DFT results

1. MgMn3Mo4O16 (C2/m, No. 12): r2SCAN+U bulk modulus 60 GPa
2. AlCo5Y8Zr4 (Immm, No. 71): r²SCAN enthalpy of formation -0.14 eV per atom
3. AgSb2Se6 (P-31m, No. 162), (2-1-11) surface: r2SCAN+rVV10 surface formation energy 0.32 J/m²
4. LiGaAlSbO6 (Pna21): r2SCAN+rVV10 calculated density 5.34 g/cc, signed distance to the hull of all other phases (positive above) 57 meV atom⁻¹, cohesive energy per atom 5.12 eV per atom
5. Al3CdLiP4 (P-43m, No. 215), V_{Cd} (q = 0): r²SCAN vacancy-induced change in total magnetic moment 1.97 Bohr magnetons
6. BiMnS3SbSe (Cmc2_1, No. 36): r2SCAN+rVV10 magnetic moment per atom 0.00 μB per atom
7. CaGe3La (Cmcm, No. 63), (010) surface: RPBE DFT-RPBE adsorption energy E_ads of O -0.82 eV
8. La7Mg (Fm-3m, No. 225): r²SCAN calculated density 5.91 g/cc, signed distance to the hull of all other phases (positive above) 17 meV atom⁻¹, cohesive energy per atom 3.68 eV per atom, total DOS at the Fermi energy 1.00 per eV per atom
9. Cs2S3Sb2Te (P-1, No. 2): HSE computed bandgap energy 1.81 eV
10. C40 Si2Ta, (10-11) surface: r²SCAN surface formation energy 1.99 J/m²
11. Cu2NNi (P4/mmm, No. 123): r²SCAN max. atomic moment 0.63 Bohr magnetons, saturation magnetization 0.19 T, absolute spin polarisation at the Fermi level 47 %, energy of the lowest non-ferromagnetic order relative to the ferromagnetic state 6 meV per magnetic atom
12. Ba9O2Pd6 (R-3, No. 148), (10-11) surface: GGA-PBEsol surface formation energy 0.47 J/m²